Computed values

Calculations on GeSiN2O (Cc) with LDA yield a formation energy of -1.35 eV/atom.